First-principles data

Calculations on interstitial C in monoclinic hafnium dioxide [P2_1/c] (total magnetization (μB): 1 for q = -1, 0 for q = -2, metastable minimum for q = -1) with DD-r2SCAN (remark: one charge is never the lowest (negative U); the host also self-traps holes; such barriers missed their lab check, and real ones can be far lower) yield a Marcus barrier for valence-band hole capture by the -2 charge state of 1.55 eV.

Calculations on an O atom occupying an As lattice site in zincblende gallium(III) arsenide [F-43m] (charge 0, spin 1/2, about C3v symmetry, nucleus: As with 4 Ga at 2.45 to 2.46 Å, 10.08 Å from the atom with the most spin, mean of 3 alike) with PBEsol on HSE06 geometries (remark: this charge is never the stable one) yield a Voronoi atomic spin population ρ of 0.004 electrons.

Calculations on the reaction WCl4(OH)(g) + e⁻ → WCl4⁺(g) + OH⁻(g) + e⁻ with ωB97M-V//ωB97X-D3(BJ) (remark: not checked against measurements) yield a thermodynamic energy threshold E_thr at 0 K of 10.00 eV.

With LAK on r2SCAN geometries, we obtain for ZnO:Ta (P6_3mc, N_Ta = 8.8×10²⁰ cm⁻³, substitutional on 2.08% of the Zn sublattice) (ordered neutral dopants, r2SCAN lattice parameters of the pristine host, site symmetry 3m, spin-orbit coupling neglected) (remark: not checked against measurements) a doping-induced valence band edge shift (aligned at the host cores) of -0.038 eV, a valence-band-edge spectral weight after doping of 82 % and a Ta-projected weight of the valence-band edge of 0.1 %.

With ωB97M-V//ωB97X-D3(BJ), we obtain for gaseous CoCp(CO)(PH3) (name: carbonyl(cyclopentadienyl)(phosphine)cobalt) a ΔE_relax (cation, neutral geometry → cation geometry) of -0.44 eV.

With rev-vdW-DF2, we obtain for the reaction Ir(EtCp)(cod)* → Ir(cod)* + (EtCp)* on Ir(111) precovered with 0.6 (EtCp) per nm² (1.61 nm² cell, cod: 1,5-cyclooctadiene) (remark: this method missed its lab check on clean surfaces' barriers; a lower path, on which other bonds change too, may exist; any barrier to entering the layer is left out; the saddle is mainly another motion than the bond's breaking) a transition-state energy referenced to the vapour-phase reactant of -0.06 eV.

Calculations on the ferroelectric orthorhombic phase of HfO2 with 50% Zr on cation sites, the dopants filling neighbouring cation layers perpendicular to [100] one after another (fully relaxed Hf16Zr16O64 supercell, single-domain, x_1 along the long axis and x_3 along P, with P referenced to fluorite) with LDA (remark: not checked against measurements) yield a piezoelectric stress coefficient e33 of -1.63 C m⁻², a piezoelectric stress coefficient e31 of -1.24 C m⁻², a piezoelectric stress coefficient e32 of -1.54 C m⁻², a piezoelectric stress coefficient e15 of -0.18 C m⁻² and a piezoelectric stress coefficient e24 of 0.74 C m⁻².

With RPBE//rev-vdW-DF2, we obtain for the reaction Ru(CH2CHCHCH2)(PhEt)* → Ru(cyclo[C(CHCH3)CHCHCHCHCH])(CH2CHCHCH2)* + H* on Ru(10-11) (PhEt: ethylbenzene) (remark: this method puts whole depositions too far uphill; a bond is so stretched that an adsorbate may be little more than its pieces) a ΔE of reaction with adsorbates at infinite separation of -0.40 eV.

With LDA on r2SCAN+rVV10 geometries, we obtain for a shorted capacitor of wurtzite Al0.86Sc0.14N (0001) between Cu(111) electrodes (8 cation planes thick, ordered alloy with zigzag chains of the rarer cation, fcc Cu strained to fit the film, abrupt single-domain model) (remark: the same calculation in HSE06 missed its lab check) a φBn at the interface where P points from the electrode into the film of 1.71 eV, an n-type Schottky barrier with polarisation pointing towards the interface of 1.57 eV, a depth of the valence-band maximum below the electrode Fermi level (P away from the interface) of 1.58 eV and a p-type SBH (polarization into the interface) of 1.72 eV.

Calculations on the band of the wag of NH2 bonded to Al (one mode per cell) at the reacting site after the step N-H* + HfCl4 → N-HfCl3* + HCl on NH2/H-terminated AlN(10-10) (one NH2 on each surface Al, one H on each surface N) (0.9 nm² supercell) with rev-vdW-DF2 (remark: not checked against measurements; the product may have lower forms; less sure, as it couples to atoms that were held) yield an infrared intensity I⊥ (per cell, field perpendicular to the surface plane) of 1.2 km/mol.

Calculations on one H2 molecule in amorphous InGaZnO4 (at one cell's lowest site, centred 2.14 Å from the nearest atom of the undisturbed glass, closest contact H to O 1.84 Å, at rest) with r2SCAN+rVV10 (remark: a learned potential made the glass; for the intact gas, which may also react with the glass; the energy may include a settling of the glass) yield a net Bader charge on the molecule of -0.01 e, a molecular bond distance d_mol of 0.762 Å, a maximum displacement d_max of any glass atom of 0.40 Å and an E_strain (glass) of 0.12 eV.

With optB86b-vdW on r2SCAN geometries, we obtain for a Mg atom occupying a Si lattice site in nickel monosilicide [Pnma] (chemical potentials bounded by the elemental phases or spontaneous vacancy formation, competing compounds not considered) (remark: not checked against measurements) a defect formation energy of dissolved Mg, Ni-rich chemical potentials, bulk Mg reference of -0.48 eV and a defect formation energy of dissolved Mg, Si-rich chemical potentials, bulk Mg reference of 0.50 eV.

With rev-vdW-DF2, we obtain for an adlayer of atomic Zn on Mo(110) (1.12 nm² cell) (remark: lies above a mixture of thinner and denser layers in rev-vdW-DF2) a φ (coverage 2.7 nm⁻²) of 4.53 eV, an adsorbate Bader charge, averaged over the adlayer, at 2.7 adsorbates/nm² of -0.09 e, a φ (coverage 5.3 nm⁻²) of 4.42 eV, an adsorbate Bader charge, averaged over the adlayer, at 5.3 adsorbates/nm² of -0.09 e, a φ (coverage 8.0 nm⁻²) of 4.38 eV and an adsorbate Bader charge, averaged over the adlayer, at 8.0 adsorbates/nm² of -0.09 e.

With HSE06, we obtain for a Sc atom occupying a Si lattice site in 4H-carborundum (4H phase, silicon k position, net charge -1 on the defect) (remark: from a small supercell, whose images affect the defect strongly) an on-site spring constant k_min of scandium in the most compliant direction of 17.9 eV/Å², a middle eigenvalue of the on-site force-constant matrix of Sc of 22.3 eV/Å² and an on-site force constant of Sc along the stiffest direction of 22.3 eV/Å².

With scalar-relativistic r2SCAN, we obtain for an isolated neutral Sr–Os atom pair (spin-polarized (unrestricted), lowest state found) an expectation value of the total spin-squared operator S² at r = 1.4 Å of 0.00, an expectation value of the total spin-squared operator S² at r = 1.5 Å of 0.00, an expectation value of the total spin-squared operator S² at r = 1.6 Å of 0.00, an expectation value of the total spin-squared operator S² at r = 1.8 Å of 2.02, an expectation value of the total spin-squared operator S² at r = 2 Å of 2.04 and an expectation value of the total spin-squared operator S² at r = 2.2 Å of 2.06.

With r²SCAN, we obtain for F-43m SiGe containing 7.3×10²⁰ cm⁻³ of Tl_Si defects (3.12% of Si sites) (alloy with chemical order, periodic uncharged dopants, r2SCAN-optimized lattice of the undoped material, site-symmetry group -43m) (remark: not checked against measurements) a ⟨dNN⟩ around Tl of 2.577 Å, a distance of Tl from the ideal lattice position of 0.00 Å and a mean nearest-neighbour distance at the substitution site in the pristine host of 2.402 Å.

With r2SCAN + a Boltzmann size-effect model, we obtain for AlB2-type magnesium diboride [P6/mmm] (orientation-averaged, single crystal, diffuse surface scattering (p = 0)) (remark: not checked against measurements; its bulk resistivity comes from a calculation that missed its lab check) a line resistivity at 295 K (5 nm CD, aspect ratio 1) of 25.4 μΩ·cm, a line resistivity at 295 K (10 nm CD, aspect ratio 1) of 16.0 μΩ·cm, a line resistivity at 295 K (20 nm CD, aspect ratio 1) of 11.1 μΩ·cm and a line resistivity at 295 K (50 nm CD, aspect ratio 1) of 8.11 μΩ·cm.

With r²SCAN, we obtain for Sn on Si's site next to interstitial Cu in α-quartz SiO2 [P3221] (charge +1) a Bader charge on a single O atom at 3.3 Å from the defect centre of -1.58 e, an avg. Bader charge (2 O sites, 3.4 Å from defect center) of -1.63 e, a Bader charge on a single Si atom at 3.5 Å from the defect centre of 3.25 e, a Bader charge on a single O atom at 3.6 Å from the defect centre of -1.63 e, a Bader charge on a single Si atom at 4.0 Å from the defect centre of 3.25 e and an avg. Bader charge (2 Si sites, 4.1 Å from defect center) of 3.25 e.

With LAK, we obtain for SrRu2Ge2 [I4/mmm] (r2SCAN-relaxed structure) an areal ballistic conductance for transport normal to the (001) plane of 0.241 ×10¹⁵ S/m², an areal ballistic conductance for transport normal to the (100) plane of 0.284 ×10¹⁵ S/m², an areal ballistic conductance for transport normal to the (110) plane of 0.289 ×10¹⁵ S/m², an areal ballistic conductance for transport normal to the (101) plane of 0.296 ×10¹⁵ S/m² and an areal ballistic conductance for transport normal to the (111) plane of 0.295 ×10¹⁵ S/m².

Calculations on Ag at the Σ9 (221)[1-10] symmetric tilt grain boundary in fcc Cu (substituting for Cu, 1.3 solute atoms per nm²) with r2SCAN + Landauer transport (remark: this method missed its lab check on pure metals' clean boundaries) yield an added area-specific resistance vs. the undoped boundary of 0.006 fΩ m², an area-specific resistance of 0.255 fΩ m², a mean electron reflection probability of 22.5 % and a Landauer conductance divided by cross-sectional area of 0.8828 ×10¹⁵ S/m².

Calculations on the gas-phase reaction [AlH2(OMe)]2 → 2 AlH2(OMe) with CCSD(T)//PBE0-D3(BJ) (remark: not checked against measurements) yield a Δ_dissH(298 K) of 248.6 kJ/mol.

With r2SCAN-D4//ωB97X-D3(BJ), we obtain for the gas-phase reaction WF6 + SiH3OH → W(OSiH3)F5 + HF (second reactant: a molecular model of a lone silanol, in its smallest model; surface modeled: silica) (remark: not checked against measurements) a ΔH_rxn at 298 K of -8.0 kJ/mol.

Calculations on Ti(CH3)I3(ads) → TiI3(ads) + CH3(ads) on Al3Ti(110) with Al termination with RPBE//rev-vdW-DF2 (remark: this method puts whole depositions too far uphill) yield a ΔE of reaction with adsorbates at infinite separation of -0.11 eV.

With PBE0-D3(BJ)/SMD//B3LYP-D4 with no outer waters and a literature proton hydration energy, we obtain for the aqueous equilibrium [W(OH)2(H2O)4]²⁺ ⇌ [W(OH)3(H2O)3]⁺ + H⁺ (remark: the same calculation in ωB97M-V/SMD missed its lab check; the method's mean absolute error on like measurements is 4.1 log units) a pK_a at 25 °C of -2.2.

With rev-vdW-DF2, we obtain for CH3C(CH)N(ads) on W(110) a total net Bader charge summed over the adsorbate atoms of -1.43 e, a work function change upon adsorption at one adsorbate per 1.14 nm² of -0.46 eV and a wavenumber of the stiffest harmonic adsorbate mode of 3037 cm-1.

With r2SCAN+rVV10//rev-vdW-DF2, we obtain for the reaction Ni(CH2CHCH2)(Cp)* → Ni(CH2CHCH2)* + (Cp)* on Si-terminated NiSi2(111) (remark: this method puts whole depositions too far uphill) a ΔE of reaction with adsorbates at infinite separation of -1.28 eV.

With transition-state theory on r2SCAN-D4//PBE0-D3(BJ) with Lindemann falloff, we obtain for the gas-phase reaction Al(CH3CH(CH3)O)(C2H5)2 → Al(C2H5)2(CH3) + CH3CHO (remark: the same calculation in ωB97M-V missed its lab check on main-group rates; the saddle lies below the separated products) a log10(k_uni/s⁻¹) at 300 °C, 100 Pa N2 buffer gas of 0.3.

Calculations on gaseous IrCl(NH2) (name: amidochloroiridium) with ωB97M-V//ωB97X-D3(BJ) (remark: not checked against measurements; a ground state's spin is unsure) yield a vertical IP of 8.91 eV, an adiabatic ionization energy of 8.81 eV and an electron affinity (adiabatic) of 2.27 eV.

With ωB97M-V//ωB97X-D3(BJ), we obtain for the gas-phase dissociative electron attachment e⁻ + CHFClI → CHFI⁻ + Cl (remark: not checked against measurements) a thermodynamic energy threshold E_thr at 0 K of 1.87 eV.

Calculations on MoCl3 [C2/c] with optB88-vdW//rev-vdW-DF2 (remark: not checked against measurements; open d shells are described poorly without a U) yield a harmonic ΔG of formation from Mo(s) + Cl2(g) at 200 °C and 1 bar Cl2 of -0.835 eV/atom, a harmonic ΔG of formation from Mo(s) + Cl2(g) at 300 °C and 1 bar Cl2 of -0.774 eV/atom and a harmonic ΔG of formation from Mo(s) + Cl2(g) at 400 °C and 1 bar Cl2 of -0.714 eV/atom.

Calculations on tetragonal (P42/nmc) HfO2:Be with Be at a cation-site fraction of 3.12% and compensating V_O at an O-site fraction of 1.56% (epitaxial constraint: polar phase (111), biaxial strain +2%, orientation of lowest energy for this phase, 1 SQS, Hf31BeO63) with r2SCAN+rVV10 (remark: not checked against measurements; the tetragonal cell is distorted, and is tetragonal only on average) yield a theoretical bandgap (counting any defect levels) of 4.90 eV.

Calculations on the reaction Ni(CH2CHCH2)(Cp)* + H* → Ni(Cp)* + CH3CHCH2* on Al/Ni-terminated NiAl(110) with rev-vdW-DF2 (remark: this method missed its lab check; the path may rise further; only an estimate, as no saddle converged) yield a reaction barrier referenced to the separately adsorbed reactants of 0.78 eV.